{"formula": "lanthanum oxyorthosilicate (La2SiO5)", "sg": "P21/c", "case": "(10-1) face", "xc": "r²SCAN", "surface energy per unit area [J/m²]": 0.77}